DFT results

With r2SCAN, we obtain for BaCo2(PO4)2·H2O (C2) a largest atomic moment of 2.54 μB, a magnetisation of 0.00 T and a lead of parallel spins over the best other order of -12 meV per magnetic atom.

Calculations on K₄IrO₄ (C2/m, monoclinic) with r2SCAN yield a largest atomic moment of 1.17 μB, a magnetisation of 0.00 T and a lead of parallel spins over the best other order of -1 meV per magnetic atom.